formula; space group; system; functional; remark; result; experiment
Sc3RuAg2; P4/mmm; +2% uniaxial strain along [001], other dimensions held; PBEsol; -; lowest ω_opt(Γ) (< 0 if imaginary) 74.98 cm-1; -
HfZrCoNi; Amm2, #38; (001) in-plane biaxial strain of +2%; PBEsol; -; lowest ω_opt(Γ) (< 0 if imaginary) 114.6 cm-1; -
Sr₂Cr₃As₂O₂; I4̄m2, #119; (001) in-plane biaxial strain of -1%; r²SCAN; -; lowest ω_opt(Γ) (< 0 if imaginary) 61.84 cm-1; -
ordered GaSbTe₂.₅Se₀.₅; Cm, #8; at the lattice parameters of Ga₂Al₂Te₅Se; PET-OMat-S+D3(BJ) (machine-learned potential); -; lowest ω_opt(Γ) (< 0 if imaginary) 29.52 cm-1; -
Sc₂MnAuC; P4/mmm, #123; under 6 GPa; r²SCAN; not the ground state; lowest ω_opt(Γ) (< 0 if imaginary) 83.29 cm-1; -
Al₃BNP₃; Cm, #8; under 4 GPa; MACE-MPA-0 (machine-learned potential); -; lowest ω_opt(Γ) (< 0 if imaginary) 102.1 cm-1; -
wurtzite ZnSe; P6₃mc, #186; uniaxially strained by +0.5% along [112̄0]; PBEsol+U; -; "lowest ω_opt(Γ) (< 0 if imaginary) 51.64 cm-1; average high-frequency dielectric constant 7.053; long-wavelength refractive index n∞ averaged over polarisation directions 2.656"; "unstrained ZnSe (cubic, F-43m): refractive index = 2.6 (single crystal, at 633 nm); unstrained ZnSe (zincblende, F-43m): electronic permittivity = 6.1"
Rb₃TlCl₄; I4/mmm, #139; (100) in-plane biaxial strain of +3%; r²SCAN; -; "lowest ω_opt(Γ) (< 0 if imaginary) -35.47 cm-1; average high-frequency dielectric constant 2.568; long-wavelength refractive index n∞ averaged over polarisation directions 1.603"; -
Sc₂SbTe; P4/mmm, #123; -; r²SCAN; -; "lowest ω_opt(Γ) (< 0 if imaginary) 62.31 cm-1; phonon-limited basal-plane resistivity at 300 K 28.19 uOhm cm; phonon-limited resistivity along the c axis at 300 K 24.14 uOhm cm; electron-phonon coupling constant λ 0.309; mean free path of electrons at 300 K 6.811 nm"; -
Zr₂SnS₂Se₄; P3m1, #156; at the lattice parameters of Zr₂TiS₂Se₄; rVV10; -; lowest ω_opt(Γ) (< 0 if imaginary) 25.11 cm-1; -
Ba₂MgBi₂; Cmc2₁, #36; -; PBEsol; -; "lowest ω_opt(Γ) (< 0 if imaginary) 40.18 cm-1; direction-averaged lattice contribution to the thermal conductivity at 300 K 1.304 W/(m·K); average κL at 300 K (isotopically pure) 1.309 W/(m·K)"; -
Sr2CaPbTe4; P2/m; +0.5% uniaxial strain along [001]; r²SCAN; -; "lowest ω_opt(Γ) (< 0 if imaginary) 41.15 cm-1; average high-frequency dielectric constant 7.007; long-wavelength refractive index n∞ averaged over polarisation directions 2.647"; -
pyrite-type GeN2; Pa-3; -; r²SCAN; -; lowest ω_opt(Γ) (< 0 if imaginary) 226.9 cm-1; -
TaW2CN2; Cm; -; SevenNet-0 (machine-learned potential); -; lowest ω_opt(Γ) (< 0 if imaginary) 97.37 cm-1; -
VPdGeSi; Pmn21; on the lattice of HfPdGeSi; r²SCAN; -; lowest ω_opt(Γ) (< 0 if imaginary) 82.88 cm-1; -
Mg₄GeSe₅; I4/m, #87; -; PET-OMAD-S (machine-learned potential); -; lowest ω_opt(Γ) (< 0 if imaginary) 60.74 cm-1; -